Simulation summary

At the r2SCAN level, NbRhIrPt in Pmmm, #47 shows a field gradient Vzz (Nb) of 1.43 ×10²¹ V/m², a field gradient's asymmetry (Nb) of 0.28, a quadrupole coupling size (Nb) of 11.0 MHz, a highest NQR line (Nb) of 1.83 MHz, a field gradient Vzz (Rh) of 2.10 ×10²¹ V/m² and a field gradient's asymmetry (Rh) of 0.75.
At the r²SCAN+U level, SrFe3(PO4)3 in Imma, #74 shows a field gradient Vzz (Sr) of 5.69 ×10²¹ V/m², a field gradient's asymmetry (Sr) of 0.37, a quadrupole coupling size (Sr) of 42.0 MHz and a highest NQR line (Sr) of 6.91 MHz.
According to r2SCAN, HoAgS2 in P41212 has a field gradient Vzz (Ag) of -12.4 ×10²¹ V/m² and a field gradient's asymmetry (Ag) of 0.46.
According to r²SCAN+rVV10, Sr6PN2Cl3 in C2/m, #12 has a field gradient Vzz (P) of 1.65 ×10²¹ V/m², a field gradient's asymmetry (P) of 0.00, a field gradient Vzz (N) of 1.16 ×10²¹ V/m², a field gradient's asymmetry (N) of 0.01, a quadrupole coupling size (N) of 0.574 MHz and a highest NQR line (N) of 0.431 MHz.
According to r2SCAN, MgNb2C in P6_3/mmc, #194 has a field gradient Vzz (Mg) of -1.63 ×10²¹ V/m², a field gradient's asymmetry (Mg) of 0.00, a quadrupole coupling size (Mg) of 7.85 MHz, a highest NQR line (Mg) of 2.36 MHz, a field gradient Vzz (Nb) of 5.96 ×10²¹ V/m² and a field gradient's asymmetry (Nb) of 0.00.
According to r²SCAN+rVV10, Ba2MgSnTe5 in Cmc21 has a field gradient Vzz (Mg) of 0.99 ×10²¹ V/m², a field gradient's asymmetry (Mg) of 0.41, a quadrupole coupling size (Mg) of 4.77 MHz, a highest NQR line (Mg) of 1.39 MHz, a field gradient Vzz (Sn) of 4.15 ×10²¹ V/m² and a field gradient's asymmetry (Sn) of 0.62.
At the r²SCAN+rVV10 level, ZnMnTe2 in R3m, #160 shows a field gradient Vzz (Zn) of 0.21 ×10²¹ V/m², a field gradient's asymmetry (Zn) of 0.05, a quadrupole coupling size (Zn) of 0.605 MHz, a highest NQR line (Zn) of 0.181 MHz, a field gradient Vzz (Mn) of -0.33 ×10²¹ V/m² and a field gradient's asymmetry (Mn) of 0.09.
According to r²SCAN+U+rVV10, NH4V3O7 in P-1, #2 has a field gradient Vzz (N) of -0.42 ×10²¹ V/m², a field gradient's asymmetry (N) of 0.36, a quadrupole coupling size (N) of 0.206 MHz and a highest NQR line (N) of 0.173 MHz.